Computed values

r2SCAN with HSE06's shift run on amorphous Zn80W20 oxide (remark: a learned potential made the glass) finished: RI at 633 nm = 2.001
r2SCAN with HSE06's shift run on non-crystalline B-H-N (21 at.% H and 10 at.% N, balance B, density 1.824 g/cm³) (remark: a learned potential made the glass; this method failed a lab check: refractive index) finished: RI at 633 nm = 2.531
r2SCAN with HSE06's shift run on amorphous Si38C35H21O6 at 2.064 g/cm³ (remark: a learned potential made the glass; this method failed a lab check: refractive index) finished: RI at 633 nm = 2.200
r2SCAN with HSE06's shift run on amorphous In52Ga39Zn9 oxide (remark: a learned potential made the glass) finished: RI at 633 nm = 2.038